At the DFT (PBEsol) level, Bi-site Pb (PbBi) in rhombohedral Sc4C2Bi (space group R-3m) (1 of 4 replaced) shows a DOS within ~0.4 eV of E_F of 0.592 states/eV per atom.
At the DFT (PBEsol) level, a (100)-oriented surface of orthorhombic Ba2SrGe6 (space group Immm) (thickness t = 4.7 Å) shows a computed minimum vertical band gap of 0.626 eV.
According to DFT (r2SCAN), a neutral La-on-Y antisite (LaY) (site 4 of 5) in tetragonal LaY14Zr (space group P4/mmm) (32 atoms per supercell) has a mean radial displacement of the defect's first coordination shell (positive outward) of 0.012 Å and a largest atomic shift in the host crystal of 0.024 Å.
According to hybrid DFT (HSE06), Ru-site Pt (PtRu) in orthorhombic TaRuRhNi (space group Pmmm) (1 of 8 replaced) has an energy of substitution of -0.87 eV.
At the r²SCANh level, monoclinic InGaAlTe3 (space group Cm) shows a computed band gap of 1.95 eV.
According to hybrid DFT (HSE06), S substituting for O (1-fold site) in Sn3PO4F3 (space group P1) (1 in 12) has a unit-cell edge length a of 12.40 Å, a length of lattice vector c of 4.901 Å, a d_avg (doped site to nearest atom) of 2.058 Å and a volume change per atom of 5.981 %.
According to HISS, a (110)-oriented surface of tetragonal Nb2WCrC2 (space group P4mm) (thickness t = 8.9 Å) has a computed band gap of 0.00 eV.
According to r²SCAN+rVV10, orthorhombic NiCu5Al6 (space group Cmmm) has a formation energy from the elements of -0.28 eV atom⁻¹.
According to SOGGA, a sheet of ZrSn2Se6 (space group P-31m) (2 layers) has an electron affinity χ of 5.74 eV.
According to DFT (PBEsol), the (010) surface of Tb2Mo3Si4 (space group P21/c) (10.2 Å film) has a ⟨d_NN⟩ of 2.555 Å, a geometric slab thickness excluding atomic radii of 9.376 Å and a minimum atomic pair distance r_min of 2.397 Å.
According to HSEsol, cubic Nb3Ni (space group Pm-3n) has a DOS within ~0.4 eV of E_F of 0.832 states/eV per atom.
According to DFT (r2SCAN), monoclinic Ta4Nb2C5 (space group C2/m) has an atomic volume of 12.0 Å^3/atom.
According to SevenNet-0+D3(BJ) (machine-learned potential), monoclinic BiInSb2Te6 (space group Pm) (remark: without LO-TO splitting) has a top zone-centre optical mode of 155 1/cm.
According to HISS, a (001)-oriented surface of orthorhombic BaCdS2 (space group Pnma) (thickness t = 20.7 Å) has an ionization potential of 6.80 eV.
At the hybrid DFT (HSE06) level, neutral F in an interstitial position (F_i) in orthorhombic SnSi11 (space group C222) (supercell size: 24 atoms, chemical potential limit: Sn-rich) (remark: doubtful: it includes the strain energy of another functional's geometry) shows an E_f of -1.39 eV.
According to DFT (PBEsol), a neutral Zr-on-Ti antisite (Zr_Ti) (next to 8 Si, 2 Ti and 2 Zr) in monoclinic ordered Zr0.5Ti1.5VSi3 (space group Pm) (pure-element reservoirs, 24-atom supercell) has an E_f of 0.13 eV.
At the hybrid DFT (HSE06) level, a neutral Mg-on-Au antisite (MgAu) (site 2 of 5) in tetragonal MgMnAu14 (space group P4/mmm) (32 atoms per supercell) shows a net magnetic moment of the simulation cell (spin only) of 9.322 μ_B and a largest local spin magnetic moment μ_spin of 4.608 μ_B.
At the DFT (r2SCAN) level, a neutral As-on-Cd antisite (AsCd) in tetragonal BeCdGe2As4 (space group I-4) (pure-element reservoirs, 32-atom supercell) (remark: doubtful) shows an E_f of 2.31 eV.
At the DFT (r2SCAN) level, Zn-site Al (AlZn) (next to 3 S and 1 Te) in rhombohedral ordered ZnS0.25Se0.25Te0.5 (space group R3m) (1 of 16 replaced) shows a unit-cell edge length a of 4.156 Å, a length of lattice vector c of 40.21 Å, an average bond length at the dopant site (4 nearest neighbors) of 2.458 Å and a volume change per atom of 1.119 %.
At the PET-OMAD-S (machine-learned potential) level, tetragonal Nb8W (space group I4/mmm) (remark: without LO-TO splitting) shows a top zone-centre optical mode of 189 1/cm.
At the hybrid DFT (HSE06) level, a (010)-oriented surface of orthorhombic HfPdSb (space group Pnma) (thickness t = 4.4 Å) shows a vacuum work function of 4.15 eV.
According to DFT-LDA, neutral H in an interstitial position (H_i) in monoclinic Ga5NPAs3 (space group Cm) (pure-element reservoirs, 30-atom supercell) (remark: doubtful: it includes the strain energy of another functional's geometry) has an E_f of -0.67 eV.
At the HSEsol level, rhombohedral Ca3LaY3Te8 (space group R-3m) shows a DOS within ~0.4 eV of E_F of 0.277 states/eV per atom.
At the HSE03 level, cubic MnCo2Zn (space group Fm-3m) shows a computed band gap of 0.00 eV.